## Pd2Cu2InSn (space group I4mm), +1.6% biaxial strain in (110), no Poisson relaxation
PBEsol+SOC results
calculated energy band gap: 0.00 eV